Calculated properties

Formula	Space group	Case	Functional	Result
CaBi2Te4	R-3m	-	HSE06 + SOC	intrinsic Seebeck coefficient along the c axis at 900 K 18 uV/K
triclinic HgCrF6	P-1, No. 2	-	r2SCAN+U	μ_Cr 1.63 Bohr magnetons
orthorhombic Mg5IrAu2	Pbam, No. 55	193Ir nuclear gamma resonance (NGR) spectrum	DFT (r2SCAN)	QS(Ir) -0.88 mm/s; zz component of the Ir electric-field-gradient tensor in its principal axis system -5.42 ×10²¹ V/m²; EFG asymmetry parameter η at the Ir site 0.54
monoclinic Fe5Pt6Zn	C2/m, No. 12	-	r2SCAN + SOC	magnetocrystalline anisotropy constant 3.74 MJ/m³; magnetocrystalline anisotropy (MCA) 0.78 meV per magnetic atom; magnetic anisotropy field HK 7.4 T; magnetic hardness parameter 1.72; theoretical (BH)_max 317 kJ/m³
monoclinic tellurium disulfide	C2, No. 5	-	r2SCAN+rVV10	vibrational Helmholtz free energy at 200 K 5 meV/atom
orthorhombic Ti3PtC	Cmcm, No. 63	-	DFT (r2SCAN)	zz component of the Pt electric-field-gradient tensor in its principal axis system 24.7 ×10²¹ V/m²; EFG asymmetry parameter η at the Pt site 0.61; EFG asymmetry parameter η at the C site 0.33
B1 aluminium nitride	-	nickel dopant on an aluminum site, in the growth that favours it most	r2SCAN with HSE06 band edges	formation energy (charge +1, Fermi level at VBM) 0.92 eV
MgZrIr2	P4/mmm	-	DFT (r2SCAN)	zz component of the Ir electric-field-gradient tensor in its principal axis system -14.9 ×10²¹ V/m²; EFG asymmetry parameter η at the Ir site 0.00; Ir quadrupolar coupling constant CQ (absolute value) 295 MHz; highest nuclear quadrupole resonance frequency of iridium 147 MHz
tetragonal Zr4IrCu	P4/mmm, No. 123	-	DFT (r2SCAN)	zz component of the Ir electric-field-gradient tensor in its principal axis system -10.1 ×10²¹ V/m²; EFG asymmetry parameter η at the Ir site 0.00; Ir quadrupolar coupling constant CQ (absolute value) 199 MHz; highest nuclear quadrupole resonance frequency of iridium 99.5 MHz
Sr5Ir6O18	Im-3	193Ir Mössbauer spectrum	DFT (r2SCAN)	QS(Ir) -4.26 mm/s; zz component of the Ir electric-field-gradient tensor in its principal axis system -27.6 ×10²¹ V/m²; EFG asymmetry parameter η at the Ir site 0.01
BaCuSe2	P4/nmm	-	r2SCAN+rVV10	first (lowest) plasmon energy 12.36 eV; spectral extent of optical hyperbolicity 0.26 eV
rhombohedral barium hexafluoroiridate(IV)	R-3m, No. 166	193Ir nuclear gamma resonance (NGR) spectrum	DFT (r2SCAN)	QS(Ir) -6.43 mm/s; zz component of the Ir electric-field-gradient tensor in its principal axis system -41.6 ×10²¹ V/m²; EFG asymmetry parameter η at the Ir site 0.12